DFT results

Nb4C3N (Fmm2) was studied in rev-vdW-DF2, where its D(E) averaged from about 0.4 eV below to about 0.4 eV above EF equals 0.654 states/eV per atom.
Within DFT (LDA), Pt3Cd2 (C2/m, #12) is found to have a D(E) averaged from about 0.4 eV below to about 0.4 eV above EF of 0.557 states/eV per atom.
MoSnS3Se (C2/m, #12) (fixed ZrSnS3Se cell) was studied in DFT-r2SCAN, where its D(E) averaged from about 0.4 eV below to about 0.4 eV above EF equals 0.545 states/eV per atom.
MoAl5 (P6322, #182) was studied in DFT-HSE06, where its D(E) averaged from about 0.4 eV below to about 0.4 eV above EF equals 0.145 states/eV per atom.
Within LAK, HfTiNbGa (Cmm2) is found to have a D(E) averaged from about 0.4 eV below to about 0.4 eV above EF of 0.980 states/eV per atom.
Within DFT (LDA), Ti2BC (Amm2, #38) is found to have a D(E) averaged from about 0.4 eV below to about 0.4 eV above EF of 0.389 states/eV per atom.
CrGa4 (Im-3m) was studied in DFT (LDA) (remark: doubtful), where its D(E) averaged from about 0.4 eV below to about 0.4 eV above EF equals 0.200 states/eV per atom.
Hf2Pd3Pt3 (Fmmm, #69) was studied in DFT (LDA), where its D(E) averaged from about 0.4 eV below to about 0.4 eV above EF equals 0.310 states/eV per atom.
Within DFT-HSE06, NbAu5 (P2/m) is found to have a D(E) averaged from about 0.4 eV below to about 0.4 eV above EF of 0.548 states/eV per atom.
Within DFT-PBEsol, TiAg (P-3m1) (4 + 4 superlattice) is found to have a D(E) averaged from about 0.4 eV below to about 0.4 eV above EF of 0.858 states/eV per atom.
Within AM05, V2MoCr (Cmmm) is found to have a D(E) averaged from about 0.4 eV below to about 0.4 eV above EF of 0.885 states/eV per atom.
Within SCAN+rVV10, TaTiSi4 (F222, #22) is found to have a D(E) averaged from about 0.4 eV below to about 0.4 eV above EF of 0.265 states/eV per atom and an E_mix (ref. TiSi2 and TaSi2, both Fddd) of -21.07 meV/atom.